* h-BN (#194), tantalum at an interstitial site: DD-RSH-CAM (remark: a lower state may be missing; this method missed its lab check on levels) PL FWHM (300 K, hole capture, initial charge 0) 0.59 eV
* gas-phase reaction Hf(N(CH3)2)3Cp + SiH3OH → Hf(N(CH3)2)2(OSiH3)Cp + HN(CH3)2, second reactant: a molecular model of a lone silanol, in its smallest model; surface modeled: silica: transition-state theory with Eckart tunneling on ωB97M-V//ωB97X-D3(BJ) (remark: not checked against measurements; overstated, as the saddle lies below the reactants) log10(k∞/cm³ molecule⁻¹ s⁻¹) at 100 °C -12.6, log10(k∞/cm³ molecule⁻¹ s⁻¹) at 200 °C -13.4, log10(k∞/cm³ molecule⁻¹ s⁻¹) at 300 °C -13.8, log10(k∞/cm³ molecule⁻¹ s⁻¹) at 400 °C -14.1
* oxygen vacancy (V_O) in the vicinity of the Al2O3/Si(001) interface, 1.4 Å into the amorphous Al2O3 from interface 1, the upper (001) face of Si against Al2O3, total charge +1, reaction: H in the O vacancy → the vacancy + H on a nearby anion: r2SCAN + harmonic transition-state theory (remark: one path at one site in one model; only H's modes are counted; no tunnelling; not checked against measurements) forward H/D kinetic isotope effect at 125 °C 0.7, forward H/D kinetic isotope effect at 400 °C 0.9
* fluorite-type NiSi2, gallium at the silicon position: RPBE (remark: not checked against measurements) relaxation volume ΔV_rel 1.7 Å^3, strain derivative of the formation energy under tensile biaxial strain in the (001) plane -8 meV/%, formation energy change per unit tensile strain under [100] uniaxial stress -2 meV/%